DFT results

At the hybrid DFT (HSE06) level, Ir incorporated on the Hf sublattice in monoclinic hafnium oxide (charge +2, spin 3/2, about C1 symmetry, nucleus: O with 1 Ir at 1.99 Å and 3 Hf at 2.21 to 2.40 Å, 1.99 Å from the atom with the most spin) (remark: the ground state is unsure) shows an isotropic ¹⁷O hyperfine coupling a of -4.56 MHz, an axial ¹⁷O hyperfine coupling b (A∥ = a + 2b) of 4.31 MHz, a quadrupole coupling eQVzz/h of ¹⁷O of -5.05 MHz, a field-gradient asymmetry η of 0.08, a net spin on the atom (in its Voronoi cell) of 0.132 electrons and a net s spin on the atom (in its PAW sphere) of 0.002 electrons.
At the hybrid DFT (HSE06) level, Ca incorporated on the Al sublattice neighboring Ge incorporated on the Al sublattice in α-alumina [R3̄c] (charge +1, spin 1/2, about C1 symmetry, nucleus: O with 3 Al at 1.86 to 1.94 Å, 1 O at 2.12 Å and 1 Ca at 2.14 Å, 2.12 Å from the atom with the most spin) shows an isotropic ¹⁷O hyperfine coupling a of -70.5 MHz, an axial ¹⁷O hyperfine coupling b (A∥ = a + 2b) of -71.9 MHz, a quadrupole coupling eQVzz/h of ¹⁷O of -6.60 MHz, a field-gradient asymmetry η of 0.27, a net spin on the atom (in its Voronoi cell) of 0.429 electrons and a net s spin on the atom (in its PAW sphere) of 0.011 electrons.